Computed values

DFT-PBEsol run on BaFeCoP2 in I-4m2, neutral Fe vacancy, 25-atom cell, from the pure elements finished: formation enthalpy = 1.83 eV
rev-vdW-DF2 run on In4Ga2N5As in P1, neutral Ga on the In site (GaIn) (site 1 of 4), 24-atom cell, from the pure elements (remark: doubtful: it includes the strain energy of another functional's geometry) finished: formation enthalpy = -1.09 eV
PET-MAD-S 1.6 (machine-learned potential) run on TaNb6Pd in I4/mmm, neutral missing Ta atom (VTa), 32-atom cell, from the pure elements finished: formation enthalpy = 1.71 eV
PET-OMat-S (machine-learned potential) run on TiVFeCo in F-43m, neutral vanadium on the Ti site, 32-atom cell, from the pure elements finished: formation enthalpy = 0.60 eV
optPBE-vdW run on LaPt4Zn2Al in R-3m, neutral Pt on the La site (PtLa), 32-atom cell, from the pure elements (remark: doubtful: it includes the strain energy of another functional's geometry) finished: formation enthalpy = 3.53 eV
DFT-PBEsol run on TaNb2 in Cmmm, neutral H interstitial (H_{i}), 24-atom cell, Ta-rich finished: formation enthalpy = -0.53 eV
DFT (LDA) run on Ca2Ag in I4/mcm, neutral O interstitial (O_{i}), 24-atom cell, Ag-rich (remark: doubtful: it includes the strain energy of another functional's geometry) finished: formation enthalpy = -5.48 eV
PET-OMat-S+D3(BJ) (machine-learned potential) run on MnHgC4N4S4 in P1, neutral missing N atom (VN), 28-atom cell, from the pure elements finished: formation enthalpy = 2.25 eV
BEEF-vdW run on Ga3S4 in I41/amd, neutral S vacancy, 28-atom cell, S-rich (remark: doubtful: it includes the strain energy of another functional's geometry) finished: formation enthalpy = 0.88 eV
rVV10 run on Hf2Sn2S7Se in Pm, neutral Se on the Sn site (SeSn) (next to 6 S), 24-atom cell, from the pure elements finished: formation enthalpy = 1.84 eV
optB88-vdW run on Sr10Bi4O3 in I4/mmm, neutral Bi-on-Sr antisite (site 2 of 4), 34-atom cell, from the pure elements (remark: doubtful: it includes the strain energy of another functional's geometry) finished: formation enthalpy = -0.35 eV
DFT (r2SCAN) run on Y5InAl2 in Fmmm, neutral Al on the Y site (AlY) (4-fold site), 32-atom cell, from the pure elements finished: formation enthalpy = 0.09 eV
DFT (r2SCAN) run on GdZnAsO in P4/nmm, neutral missing Zn atom (VZn), 32-atom cell, from the pure elements (remark: doubtful) finished: formation enthalpy = 1.26 eV
DFT-PBEsol run on Ti8CN4 in R-3m, neutral missing N atom (VN) (site 1 of 2), 26-atom cell, from the pure elements finished: formation enthalpy = 4.20 eV
DFT-PBEsol run on Cs3RbCd2Pb2 in Pm, neutral missing Cs atom (VCs) (site 3 of 3), 32-atom cell, from the pure elements finished: formation enthalpy = 1.08 eV
DFT (r2SCAN) run on Si4C in C2, neutral missing C atom (VC), 40-atom cell, Si-rich finished: formation enthalpy = 2.74 eV
SevenNet-l3i5 (machine-learned potential) run on RbSnBi in P6_3mc, neutral O interstitial (O_{i}), 24-atom cell, from the pure elements finished: formation enthalpy = -2.45 eV
r²SCAN+D3(BJ) run on Hf2Sn2S5Se3 in Pm, neutral Sn on the S site (SnS) (site 2 of 5), 24-atom cell, from the pure elements (remark: doubtful: the cells may differ in a second way, such as a distortion that only some of them made, so their differences needn't come from the stated change) finished: formation enthalpy = 4.25 eV
DFT (LDA) run on Si8C7Ge in F-43m, neutral missing C atom (VC) (site 2 of 2), 64-atom cell, from the pure elements (remark: doubtful: it includes the strain energy of another functional's geometry) finished: formation enthalpy = 4.37 eV
PET-MAD-S 1.6 (machine-learned potential) run on NbWMo2Si8 in P4/mmm, neutral Si vacancy (next to 4 Mo, 1 Nb and 5 Si), 48-atom cell, from the pure elements finished: formation enthalpy = 2.37 eV
DFT (r2SCAN) run on TiAlN2 in I-42d, neutral Ti on the Al site (TiAl), 32-atom cell, from the pure elements finished: formation enthalpy = -1.08 eV
r²SCAN+rVV10 run on NiCu2Al in Cm, neutral Al vacancy, 36-atom cell, from the pure elements finished: formation enthalpy = 1.20 eV
DFT-PBEsol run on Hf6InN in R-3, neutral In on the Hf site (InHf), 32-atom cell, from the pure elements finished: formation enthalpy = 0.73 eV
mBEEF run on Hf5TiN6 in P-6m2, neutral missing Ti atom (VTi), 48-atom cell, from the pure elements (remark: doubtful: it includes the strain energy of another functional's geometry) finished: formation enthalpy = 3.74 eV